Computed values

formula; space group; theory; result
AgInSiS4; I-4; DFT (PBEsol); bulk modulus B_0 36 GPa
Zr3MoSi2; Cmmm, #65; PET-OMAD-S (machine-learned potential); heat of formation -0.55 eV/atom
NaClF2; R-3m, #166; RPA@r2SCAN; heat of formation -1.70 eV/atom
Ca3La3AsP2S3; Cm, #8; PET-MAD-S 1.6 (machine-learned potential); average volume per atom 26.2 A^3/atom